1. FePd$_{5}$ (Cmmm, orthorhombic), (151) surface: r2SCAN E$_{surf}$ 1.73 J m-2
2. ErCoSi (Pnma, orthorhombic), (101) surface: r2SCAN E$_{surf}$ 1.31 J m-2
3. AcGaN (P4/nmm, tetragonal), (110) surface: r2SCAN E$_{surf}$ 0.51 J m-2
4. Ti3Ta2C4 (C2/m), (20-3) surface: r2SCAN E$_{surf}$ 2.17 J m-2